DFT results

formula; symmetry; case; theory; remark; result
CLaSi₂V₂; P4/mmm; neutral vanadium vacancy defect, 24-atom supercell; optB86b-vdW; -; "density of states N(E) averaged over approximately E_F ± 0.4 eV 0.646 states/eV per atom; spin polarization near the Fermi level -1.83 %; total spin moment per cell 0.659 μB; maximum site-projected spin moment 0.411 μB"
Ba₂MgSi₄Zn₃; P4̄m2; In replacing Zn (4-fold site), 1 out of 12; DFT-r2SCAN; -; substitutional energy -0.27 eV
BaNi₂Pb₆Sr; Amm2; -; DFT-PBEsol; -; cell volume per atom 26.9 Å³ per atom
A15 CoV₃; -; Ir replacing vanadium, 1 out of 24; TM; -; density of states N(E) averaged over approximately E_F ± 0.4 eV 1.088 states/eV per atom
Cd2STe; I-42d; neutral Te-on-S antisite, 40-atom cell, from the pure elements; PET-MAD-S 1.6 (machine-learned potential); -; energy of formation 0.56 eV
C₇Ta₃Ti₂V₂; R3̄m; F replacing C (next to 6 Ta), dopant: F, 4.76%; DFT-r2SCAN; -; density of states N(E) averaged over approximately E_F ± 0.4 eV 0.314 states/eV per atom
Au₂BiY₂; P4/mbm; (100) slab, 11.8 Å thick layer; r²SCAN+D3(BJ); -; surface energy γ 1.33 J m-2
Pb2HgO2Cl2; C2/m; sheet, 2 layers; DFT-HSE06; -; IP 6.57 eV
Ga₂SbZr₅; Fmmm; neutral Zr antisite on the Ga site, relative to the pure elements, supercell of 32 atoms; DFT-PBEsol; -; energy of formation 1.93 eV
AsPd₂PtSr; C2/m; Ba replacing Sr, 1 out of 6; DFT-r2SCAN; -; density of states N(E) averaged over approximately E_F ± 0.4 eV 0.442 states/eV per atom
Se₃Sn₂; R3̄m; 2D sheet, 3 monolayers; HSE06+D3(BJ); -; calculated band-gap energy 0.00 eV
Ag₂FeKO₈V₂; P3̄; neutral vanadium antisite on the Ag site, relative to the pure elements, supercell of 42 atoms; DFT-r2SCAN; "not the ground state; doubtful"; energy of formation -2.63 eV
V₃W₅; Im3̄m; -; DFT-PBEsol; -; density of states N(E) averaged over approximately E_F ± 0.4 eV 0.612 states/eV per atom
AsHfPTi; P6₃mc; neutral Ti vacancy defect, 32-atom supercell; DFT-r2SCAN; -; density of states N(E) averaged over approximately E_F ± 0.4 eV 0.408 states/eV per atom
Ga₂Ge₂O₇; C2/m; (010) slab, 8.5 Å thick layer; HSE12; -; IP 9.48 eV
As₂GeTe₄; R3̄m; Mn replacing Ge, 1 out of 4; r²SCAN+rVV10; doubtful; substitutional energy -0.98 eV
Al₈Cu₂IrRu; P422; neutral Cu vacancy defect (next to 8 Al and 2 Ir), 48-atom supercell; DFT-PBEsol; -; density of states N(E) averaged over approximately E_F ± 0.4 eV 0.443 states/eV per atom
RhGaSe3; -; Sn substituting for Ga in a sheet, 1 in 4; vdW-DF2; doubtful: it includes the strain energy of another functional's geometry; substitutional energy 0.92 eV
AgCuNi₆Pb₁₁Sn; Pm; -; SOGGA; doubtful: it includes the strain energy of another functional's geometry; mixing energy relative to Ni₆Cu₂SnPb₁₁ and Ni₆Ag₂SnPb₁₁ in the Pm structure 2.659 meV per atom
Fe₂NiPd₃; C2/m; (100) slab, 3.9 Å thick layer; PET-OMat-S (machine-learned potential); -; surface energy γ 1.79 J m-2
KLuW2O8; C2/c; neutral Lu vacancy, 48-atom cell, from the pure elements; r²SCAN+D3(BJ)-ATM; -; energy of formation 15.87 eV
CaBiO2Cl; P21/m; (110) surface, 10.2 Å film; DFT-HSE06; -; electron affinity (EA) 2.66 eV
PbFCl-type ClGdO; -; -; PBEsol+SOC; -; magnetic moment 2.32 Bohr magnetons per atom
Ag₄Au₃; Immm; -; DFT-r2SCAN; -; ΔE_f -0.07 eV per atom